First-principles data

Crystal & Space group & System & Method & Result \\
\hline
PdAlO2 & P63/mmc & on the lattice of PdGaO2 & DFT-PBEsol & electronic density of states near the Fermi level (within about 0.2 eV) 0.139 states/eV per atom \\
TiNb$_2$Mn$_3$ & P4/mmm, No. 123 & +1% uniaxial strain along [100], other dimensions held & r2SCAN-L & electronic density of states near the Fermi level (within about 0.2 eV) 0.584 states/eV per atom; spin polarisation of the electronic states near the Fermi level -40.52 %; maximum local spin moment 0.373 μB \\
BaAgSi & P6$_3$/mmc, No. 194 & - & DFT (r2SCAN) & electronic density of states near the Fermi level (within about 0.2 eV) 0.759 states/eV per atom; direction-averaged Drude plasma frequency 4.311 eV; Drude ħω_p (ab-plane component) 5.139 eV; ħω_p,c 1.712 eV; ρ$_{0λ}$ averaged over transport directions 15.89 10⁻¹⁶ Ω m²; in-plane ρ$_0$ × λ (⊥ c) 11.78 10⁻¹⁶ Ω m² \\
TiHfSSe3 & P3m1 & at 1.5 GPa & DFT-PBEsol & electronic density of states near the Fermi level (within about 0.2 eV) 0.182 states/eV per atom \\